Computed values

crystal, symmetry, case, theory, remark, result
"hydroxylated wurtzite ZnO(0001), with 5.6 bridging OH per nm²", -, surface Zn atom (bonded to 5 O; 1.1 Å below the surface's top heavy atom; one of 6 alike), r2SCAN on r2SCAN+rVV10 geometries, the slab has an unscreened polarization field, "net Bader charge of the zinc atom in the ground state 1.33 e; Zn Bader charge (core-hole state, incl. hole charge) 1.90 e"
GaInO4Zn, P2/m, "Al replacing Ga adjacent to Zn on the Ga site (AlGa–ZnGa), Ga and Zn ordered in rows, charge -1, atom: Zn with 5 O at 1.98 to 2.37 Å, part of the defect", r2SCAN, -, net Bader charge on Zn in the ground state 1.32 e; Δq_Bader(Zn) relative to the pristine bulk -0.01 e